{"compound": "tetragonal Mg4NiGa", "space_group": "I422", "method": "r2SCAN", "calculated density [g/cm³]": 3.442, "average nearest-neighbor distance [angstrom]": 2.680, "unit-cell edge length a [angstrom]": 6.594, "c-axis length [angstrom]": 5.007, "avg. NN distance at the Ni site (10 neighbors) [angstrom]": 2.716}
{"compound": "Sn3Ge5", "space_group": "P-4m2", "system": "-1.5% biaxial strain in the (110) plane", "method": "r2SCAN", "mean atomic volume [Å^3/atom]": 27}
{"compound": "monoclinic Ba2CuAgCd2S5", "space_group": "Cm", "system": "+2.25% (001) biaxial strain", "method": "r2SCAN+D3(BJ)-ATM", "strain energy per atom [meV per atom]": 7.060, "avg. in-plane stress (+ = tension) [GPa]": 2.097}
{"compound": "cubic copper(I) tetracyanoborate", "space_group": "P-43m", "system": "-1.6% (001) biaxial strain", "method": "r2SCAN+D4", "strain energy per atom [meV per atom]": 0.546, "avg. in-plane stress (+ = tension) [GPa]": -0.348}
{"compound": "GdLuCo2Si2", "space_group": "Imma", "method": "PBEsol+SOC", "electronic DOS in a window of about ±0.4 eV centered on the Fermi energy [states/eV per atom]": 0.798, "largest local magnetic moment (spin contribution) [Bohr magnetons]": 6.829, "magnitude of the largest atomic orbital magnetic moment [Bohr magnetons]": 0.025}
{"compound": "monoclinic GaAl2N2P", "space_group": "Cm", "system": "-1.2% (100) biaxial strain", "method": "MS0", "calculated band-gap energy [eV]": 0.5}
{"compound": "trigonal Al4AsSb3", "space_group": "P3m1", "method": "LDA", "hole conductivity effective mass (directional harmonic mean) [m₀]": 0.231, "GH [GPa]": 33.06, "Hill Young's modulus EH [GPa]": 83.65, "C11 [GPa]": 107.4, "C12 [GPa]": 39.11}
{"compound": "monoclinic Sb2Se2BrCl", "space_group": "Pm", "method": "HSE06+D3", "calculated density [g/cm³]": 4.843, "average nearest-neighbor distance [angstrom]": 2.796, "mean interatomic distance between chlorine and its 3 nearest neighbouring atoms [angstrom]": 2.855, "mean interatomic distance between bromine and its 3 nearest neighbouring atoms [angstrom]": 2.993}
{"compound": "orthorhombic MgSnAs2", "space_group": "Pna2_1", "method": "LDA", "hole conductivity effective mass (directional harmonic mean) [m₀]": 0.173}
{"compound": "BaSrO8", "space_group": "C2", "method": "HSE06", "highest zone-center phonon frequency of the computed cell [cm⁻¹]": 1337, "ΔH_mix relative to BaO4 (C2/c) and SrO4 (C2/c) [meV per atom]": 12.89}
{"compound": "Sr2Cu2Ga", "space_group": "Immm", "method": "PET-OMAD-S (machine-learned potential)", "enthalpy of formation [eV per atom]": -0.2}
{"compound": "trigonal HfV2C3", "space_group": "P-3m1", "method": "LAK", "electronic DOS in a window of about ±0.2 eV centered on the Fermi energy [states/eV per atom]": 0.347}